Computed values

Formula; Case; Theory; I-H distance (broken bond, in the product) [Å]; I-H Mayer bond order (broken bond, in the product); Rh-I distance (new bond in the product) [Å]; Rh-I Mayer bond order (new bond in the product); Rh-H distance (new bond in the product) [Å]; Rh-H Mayer bond order (new bond in the product)
gas-phase reaction Rh(hfac)(CO) + HI → RhH(hfac)I(CO); hfac: hexafluoroacetylacetonate; ωB97X-D3(BJ); 2.85; 0.04; 2.55; 1.06; 1.49; 0.95